TaNb11, (001) film, about 15 Å thick, with Ti for the outermost Nb / HSE06 / vacuum work function: 3.31 eV
Mg2LaSnGe (magnesium lanthanum tin germanide), slab cut parallel to the (100) plane, thickness of about 9 Å, with substitution of the outermost Mg by Al / HSE06 / vacuum work function: 3.28 eV
La-Ga compound LaGa6 in P4/nbm, no. 125, (101) surface, 11.8 Å thick film / LDA / vacuum work function: 4.38 eV
(0001) Ni surface in R-3m, no. 166, 12.0 Å thick film / GGA-PBEsol / vacuum work function: 5.23 eV [lab value: Ni (fcc, Fm-3m): work function 5 eV (photoelectric)]
Mg-Cu-In compound MgCu2In in Fm-3m, no. 225, (110) surface, 11.1 Å thick film / MS-PBEl / vacuum work function: 4.11 eV
Y-Sc-Ir compound YSc2Ir3 in P4/mmm, no. 123, (110) surface, 6.8 Å thick film / HSE06 / vacuum work function: 4.08 eV
Ni-Cu-Al compound NiCuAl2 in Fm-3m, no. 225, (110) surface, 6.2 Å thick film / r²SCAN+rVV10 / vacuum work function: 4.81 eV
MoNi2Si2 (molybdenum nickel silicide) in P4/mbm, no. 127, (100) surface, 16.8 Å thick film / GGA-PBEsol / vacuum work function: 5.20 eV
PtAu4Ag in Cmc21, (010) surface, 14.8 Å film / HSE06 (remark: doubtful: the cells may differ in a second way, such as a distortion that only some of them made, so their differences needn't come from the stated change) / vacuum work function: 4.97 eV
HfTiN (hafnium titanium nitride) in C2/m, no. 12, (001) surface, 14.5 Å thick film / HSE06 / vacuum work function: 3.80 eV
NiSi (nickel silicide), slab cut parallel to the (001) plane, thickness of about 8 Å, with substitution of the outermost Ni by Co / vdW-DF-cx / vacuum work function: 4.68 eV
Bi4Sb2S2Te7, Cd substituting for Bi (site 2 of 4) in a sheet, 12.5% Cd / r²SCAN (remark: doubtful) / vacuum work function: 5.60 eV
Zr-Ta-Rh compound Zr2Ta2Rh in I4/mmm, no. 139, (110) surface, 4.7 Å thick film / HSE06 / vacuum work function: 4.22 eV
Mo-Pt compound MoPt2, slab cut parallel to the (001) plane, thickness of about 12 Å, with substitution of the outermost Pt by Pd / GGA-PBEsol / vacuum work function: 5.19 eV
(11-20) Cr2 Sb1 Te6 surface in P-31m, no. 162, 3.5 Å thick film / HSE06 (remark: not the ground state) / vacuum work function: 4.79 eV
Mo1 Re1 S3 Se1 in P2/m, no. 10, two-dimensional (2D) nanosheet, 4L / LDA / vacuum work function: 4.50 eV
(110) ordered Ta1.5Nb0.5Mo surface in P4/mmm, no. 123, 6.8 Å thick film / r²SCAN+SOC / vacuum work function: 4.70 eV
Ta-Pt compound Ta5Pt in Cmmm, no. 65, (010) surface, 13.5 Å thick film / HSE06 / vacuum work function: 4.67 eV
Zr3TiN4 in I4/mmm, (100) surface, 11.2 Å film / vdW-DF2 / vacuum work function: 2.89 eV
Sc-Ga-Sn compound Sc2GaSn3, slab cut parallel to the (001) plane, roughly 8 angstroms thick, using the ordered phase's crystallographic axes, outermost tin atoms replaced by zinc / GGA-PBEsol / vacuum work function: 3.25 eV
La-Zn-Ga compound LaZnGa3, slab cut parallel to the (100) plane, roughly 9 angstroms thick / MVS / vacuum work function: 4.22 eV
Cr-Ir-Zn compound CrIr2Zn in P4/mmm, no. 123, (110) surface, 7.7 Å thick film / vdW-DF-cx / vacuum work function: 4.76 eV
La-Pd-In compound LaPdIn4 in Cmcm, no. 63, (110) surface, 8.8 Å thick film / HISS / vacuum work function: 3.65 eV
Zr-Pt-Zn compound ZrPtZn2 in F-43m, no. 216, (110) surface, 8.9 Å thick film / HSE06 / vacuum work function: 4.02 eV
Sr2Pt4Si3 (strontium platinum silicide) in I-4m2, no. 119, (100) surface, 8.3 Å thick film / WC / vacuum work function: 3.43 eV
Pd-Cu-In compound Pd8CuIn2, slab cut parallel to the (100) plane, ca. 13 Å thick, in the ordered crystal's own setting / HSE06 (remark: doubtful: this k-mesh is coarse for a metal) / vacuum work function: 4.29 eV
Ta-Nb-Mo compound TaNb2Mo5 in I4/mmm, no. 139, (100) surface, 4.5 Å thick film / LDA / vacuum work function: 4.31 eV
ZrRhCuSi2 (zirconium rhodium copper silicide) in I-4m2, no. 119, (100) surface, 5.6 Å thick film / HSE06 / vacuum work function: 4.41 eV
Cu2SnP2 (copper tin phosphide) in P-3m1, no. 164, (11-20) surface, 5.7 Å thick film / GGA-PBEsol / vacuum work function: 4.64 eV
Co-Pt-Cu compound Co3PtCu3 in R3m, no. 160, (11-20) surface, 3.8 Å thick film / r²SCAN / vacuum work function: 4.59 eV
Hf3Pt2PdZnIn2, (010) film, about 13 Å thick ({10-10} on the underlying hexagonal axes), with Tl for the outermost In / vdW-DF-cx / vacuum work function: 4.02 eV
Ca-Sc-Pd compound CaSc2Pd2 in P4/mbm, no. 127, (100) surface, 3.9 Å thick film / HISS / vacuum work function: 3.32 eV